Task: estimate the HSE06 on r²SCAN geometries result for an O atom (bonded to 1 In, 1 Ga and 1 Zn at 1.83 to 2.07 Å) (the higher in coupling of 2 such) in amorphous InGaZnO4 (cooled at 270 K/ps) (defect-free, quenched sample 1) (remark: such values missed their lab check; a learned potential made the glass; the sign means little, as η is near 1).
Answer: quadrupole coupling C_Q of ¹⁷O 5.16 MHz